We ran DFT-r2SCAN on Zr2PbC (P63/mmc) and found that its volumetric mass density is 8.92 g/cc, its energy relative to competing phases is -37 meV/atom, its atomisation energy per atom is 6.24 eV per atom and its density of states at the Fermi energy is 0.41 per eV per atom. In the lab, Zr2PbC (P63/mmc) shows a density of 9.2 g/cm³ (M2AX (211 MAX phase), theoretical density from lattice parameters).
We ran r²SCAN+rVV10 on the barium tantalum sulfide Ba2TaS4 (I4/mmm, no. 139) and found that its volumetric mass density is 5.39 g/cc, its energy relative to competing phases is 29 meV/atom, its atomisation energy per atom is 5.53 eV per atom and its density of states at the Fermi energy is 0.28 per eV per atom.
When the indium aluminum telluride InAlTe3 (Cc, no. 9) is calculated with DFT-r2SCAN, the volumetric mass density is 4.99 g/cc, the energy relative to competing phases is 6 meV/atom and the atomisation energy per atom is 3.06 eV per atom.
We ran r²SCAN+rVV10 on As2 Se1 Y5 (Pnma, no. 62) and found that its volumetric mass density is 5.80 g/cc, its energy relative to competing phases is 161 meV/atom, its atomisation energy per atom is 5.14 eV per atom and its density of states at the Fermi energy is 0.57 per eV per atom.
We ran DFT-r2SCAN on MgZn3Se4 (I-42m) and found that its volumetric mass density is 4.72 g/cc, its energy relative to competing phases is 11 meV/atom and its atomisation energy per atom is 3.02 eV per atom.
We ran r²SCAN+rVV10 on ZnMoO4 (P2/c) and found that its volumetric mass density is 5.79 g/cc, its energy relative to competing phases is -60 meV/atom and its atomisation energy per atom is 5.21 eV per atom. When ZnMoO4 (P-1) is measured, the density is 4.34 g/cm³.
We ran r²SCAN+rVV10 on TiNbRu2 (Fm-3m) and found that its volumetric mass density is 9.50 g/cc, its energy relative to competing phases is 43 meV/atom, its atomisation energy per atom is 6.80 eV per atom and its density of states at the Fermi energy is 0.82 per eV per atom.
When ZrNb5C4 (C2/m) is calculated with DFT (LDA), the volumetric mass density is 7.73 g/cc, the energy relative to competing phases is 77 meV/atom and the density of states at the Fermi energy is 0.44 per eV per atom.
When Zr5Pb3Sn intermetallic (P63/mcm, no. 193) is calculated with DFT-r2SCAN, the volumetric mass density is 9.57 g/cc, the energy relative to competing phases is -6 meV/atom, the atomisation energy per atom is 4.92 eV per atom and the density of states at the Fermi energy is 0.49 per eV per atom.
When As3 Tb1 Te6 (P21/m, no. 11) is calculated with r²SCAN+rVV10, the volumetric mass density is 6.36 g/cc and the energy relative to competing phases is 55 meV/atom.
We ran DFT-r2SCAN on Ni2ZnSn intermetallic (Fm-3m, no. 225) and found that its volumetric mass density is 9.33 g/cc, its energy relative to competing phases is 74 meV/atom, its atomisation energy per atom is 3.67 eV per atom and its density of states at the Fermi energy is 0.42 per eV per atom.
We ran r²SCAN0 on As1 Ba24 O40 Si7 (I-4m2, no. 119) and found that its volumetric mass density is 5.84 g/cc and its energy relative to competing phases is 32 meV/atom.
When TmCuW2O8 (P2/c) is calculated with DFT-HSE06, the volumetric mass density is 8.27 g/cc and the energy relative to competing phases is 50 meV/atom.
We ran r²SCANh on Ag8 Fe1 S8 Sb7 (Cm, no. 8) and found that its volumetric mass density is 5.29 g/cc and its energy relative to competing phases is 123 meV/atom.
When SrCaAl2Si2N6 (P1) is calculated with DFT-r2SCAN, the volumetric mass density is 3.71 g/cc, the energy relative to competing phases is 12 meV/atom and the atomisation energy per atom is 5.58 eV per atom.
We ran DFT-r2SCAN on marcasite LiO2 (Pnnm) and found that its volumetric mass density is 2.41 g/cc, its energy relative to competing phases is 40 meV/atom and its atomisation energy per atom is 3.41 eV per atom.